DFT results

A substitutional zirconium impurity at the gallium site in CuAu-I ordered As$_{2}$GaIn (+1 charge state, (001) monolayer superlattice of In and Ga planes approximating the largely random alloy) was studied in r2SCAN meta-GGA (remark: such values missed their lab check; one k-point can split like atoms by about 0.3 eV), where its initial-state chemical shift of the As 3d binding energy with respect to the defect-free host, averaged over 4 atoms located 2.6 Å from the center of the defect equals 0.06 eV. Within r2SCAN meta-GGA, a substitutional tin impurity at the boron site in cubic boron arsenide (charge state +1) (remark: such values missed their lab check) is found to have an initial-state chemical shift of the As 3d binding energy with respect to the defect-free host, averaged over 4 atoms located 2.4 Å from the center of the defect of 0.53 eV. Within r2SCAN meta-GGA, a hydrogen interstitial paired with an arsenic vacancy defect in zincblende gallium(III) arsenide (charge state 0) (remark: such values missed their lab check; one k-point can split like atoms by about 0.3 eV) is found to have a ΔE$_{B}$(As 3d) relative to the perfect crystal (initial state, mean of 2 atoms 3.7 Å from the defect centre, 3rd highest value among 3 kinds of site there) of -0.12 eV, an initial-state As 3d core-level binding energy shift relative to the pristine crystal for an atom 3.7 Å from the defect center (2nd highest value among 3 inequivalent site types at that distance) of -0.06 eV, an average As 3d BE shift vs. the defect-free crystal in the initial-state approximation (2 atoms 3.7 Å from the defect centre, highest-valued of 3 groups at this distance) of 0.04 eV, an initial-state chemical shift of the As 3d binding energy with respect to the defect-free host, averaged over 2 atoms located 3.9 Å from the center of the defect of 0.21 eV, an initial-state chemical shift of the As 3d binding energy with respect to the defect-free host, averaged over 2 atoms located 4.1 Å from the center of the defect of -0.09 eV and an initial-state ΔBE(As 3d) vs. defect-free crystal (single atom at r = 4.4 Å from defect center) of 0.22 eV. Arsenic on the aluminum site in zincblende aluminum arsenide [F-43m, #216] (charge state +2) was studied in r2SCAN meta-GGA (remark: such values missed their lab check), where its initial-state ΔBE(As 3d) vs. defect-free crystal (single atom at r = 0.0 Å from defect center) equals 3.35 eV and its initial-state chemical shift of the As 3d binding energy with respect to the defect-free host, averaged over 4 atoms located 2.5 Å from the center of the defect equals 1.61 eV.